Simulation summary

* Au1 In3 P2 Te2 in No. 115: PBEsol+D3(BJ) formation energy -0.08 eV/atom
* Ag1 Ca1 N1 Sr1 in No. 63: DFT-r2SCAN formation energy -0.65 eV/atom
* L10 MnNi in No. 123: DFT-r2SCAN formation energy -0.22 eV/atom
* F6 In2 Sn1 in No. 225: DFT-r2SCAN formation energy -2.30 eV/atom
* TlSr2BiO5 in Immm: DFT-PBEsol formation energy -1.81 eV/atom
* Ag1 In1 Ir1 Mg1 in No. 111: DFT-r2SCAN formation energy -0.25 eV/atom
* Hf5ZrGa2O2 in Amm2: DFT-HSE06 formation energy -1.32 eV/atom
* Cd5 Hf1 Sc4 in No. 123: DFT-r2SCAN formation energy -0.26 eV/atom
* ZnGeSe3 in R-3: DFT-PBEsol (remark: doubtful: it relaxed to a cell whose proportions differ from the given one's by over 8%) formation energy -0.25 eV/atom
* NiMg3 in Pm-3m: PET-OMat-S (machine-learned potential) formation energy 0.01 eV/atom
* Co1 Fe1 Ni5 Pt1 in No. 25: AM05 (remark: doubtful: it includes the strain energy of another functional's geometry) formation energy -0.06 eV/atom
* Al2 Fe2 Y1 in No. 139, ferromagnetically ordered: DFT-PBEsol formation energy -0.22 eV/atom
* Fe5 Ir1 Si2 in No. 115: DFT-r2SCAN (remark: doubtful) formation energy -0.31 eV/atom
* Ca3 Hf2 S7 in No. 139: DFT-PBEsol formation energy -1.67 eV/atom
* FePd2Ni in P2/m: DFT-HSE06 (remark: doubtful: it includes the strain energy of another functional's geometry) formation energy -0.23 eV/atom
* Ag2 Ba2 O2 Se1 in No. 71: DFT-r2SCAN (remark: doubtful) formation energy -1.54 eV/atom
* Pb2Hg2S3Te in Amm2: DFT-PBEsol formation energy -0.20 eV/atom
* As1 Cs4 Hg2 Sb1 in No. 38: DFT-r2SCAN formation energy -0.40 eV/atom
* Ge1 Sc2 Te4 in No. 82: DFT-HSE06 formation energy -0.77 eV/atom
* Al5 Mo1 in No. 167: DFT (LDA) (remark: doubtful: it includes the strain energy of another functional's geometry) formation energy -0.24 eV/atom
* K2 Pd1 S2 in No. 36: DFT-r2SCAN formation energy -1.07 eV/atom
* Au1 Hg2 In1 S4 in No. 31: DFT-PBEsol formation energy -0.25 eV/atom
* LuSeO3F in P-1: vdW-DF-cx (remark: doubtful: it includes the strain energy of another functional's geometry) formation energy -2.30 eV/atom
* Pt1 Rh1 Ta2 in No. 65: DFT-HSE06 (remark: doubtful: it includes the strain energy of another functional's geometry) formation energy -0.70 eV/atom